First-principles data

Formula & Space group & Functional & Lowest ω$_{opt}$(Γ) (< 0 if imaginary) [cm^-1] \\
\hline
Cu$_3$Au$_4$Pt & Pmmm & PBEsol & 61.08 \\